Computed values

Crystal, Symmetry, Functional, V/N [Å^3/atom]
La2RhPt7Ge, Amm2, r2SCAN, 18.9
F7 Tl3 U1, Cm, r2SCAN+U, 20.4
As1 La2 Pt3, Fmmm, r2SCAN, 22.8
Mg1 Th1 Zn1, P-62m, r2SCAN, 23.7